DFT-PBE gives Ru3AlSi2 (P-3m1, No. 164) (remark: doubtful: it includes the strain energy of another functional's geometry) an energy of mixing ΔE_mix (reference states: RuAl and RuSi, both in space group Pm-3m) of -58.42 meV atom⁻¹.